Calculated properties

Calculations on the (0001) facet of intermetallic Na$_{3}$BaCa$_{3}$ in #187 with r2SCAN yield a vacuum work function of 2.61 eV. Calculations on the (010) facet of VMn$_{2}$Co$_{3}$Ge$_{2}$Si in #38 with r2SCAN yield a vacuum work function of 4.30 eV. With r2SCAN, we obtain for the (10-10) facet of intermetallic Mo$_{2}$Zn$_{3}$Ga in #194 a vacuum work function of 4.65 eV. Calculations on the (111) facet of intermetallic CoNi in #141 with r2SCAN yield a vacuum work function of 4.55 eV. With r2SCAN+rVV10, we obtain for the (011̄8) surface plane of NaSc₃S₄ in R3̄m, #166 a vacuum work function of 2.99 eV. With r2SCAN, we obtain for the (041) facet of yttrium indium nitride Y$_{2}$InN in #63 a vacuum work function of 3.64 eV. Calculations on the (101) facet of iridium indium phosphide Ir$_{2}$InP in #59 with r2SCAN yield a vacuum work function of 4.67 eV. With r2SCAN, we obtain for the (10-14) facet of intermetallic Ta$_{6}$Zn$_{7}$ in #166 a vacuum work function of 4.19 eV.